First-principles data

Formula; Symmetry; Method; Result
Al; Fm3̄m; PBEsol+D3(BJ); "average DOS within approximately ±0.2 eV of the Fermi level 0.380 states/eV per atom; mean Fermi velocity ⟨v_F⟩ 14.80 10⁵ m/s"
W₂GeSi₃; Imma; PBE; largest W–ligand distance in the first coordination shell 2.721 angstrom